We ran r²SCAN on LaCoAs2 (P4/nmm) and found that its V_zz(La) is -6.70 ×10²¹ V/m², its La-site field-gradient asymmetry parameter is 0.10, its magnitude of e²qQ/h at the La site is 33.4 MHz, its highest zero-field quadrupole resonance frequency of the La nuclei is 7.14 MHz, its V_zz(Co) is 2.75 ×10²¹ V/m² and its Co-site field-gradient asymmetry parameter is 0.40.
When ErCrTeO6 (P-31c) is calculated with HSE (remark: 4f moments left out), the highest Cr on-site moment magnitude within atom-centered spheres is 2.45 μ_B.
We ran r²SCAN on NdIrSi3 (I4mm) and found that its average Nd Bader charge is 1.62 e, its average Ir Bader charge is -2.37 e and its average Si Bader charge is 0.25 e.
When Sc6Pt5Ag (Immm) is calculated with r²SCAN, the 400–700 nm absorption cross section per volume of a sphere in water in the small-particle limit is 31 μm²/μm³ and the 700–1350 nm absorption cross section per volume of a sphere in water in the small-particle limit is 5.4 μm²/μm³.